Calculated properties

crystal; system; functional; remark; minimum E_seg with respect to an equivalent bulk MoSi2 site (negative if bound) [eV]
Mn substituting for Mo at the (112)[1-10] symmetric tilt grain boundary in C11b MoSi2; 1.22 solute atoms per nm²; RPBE; not checked against measurements; -0.22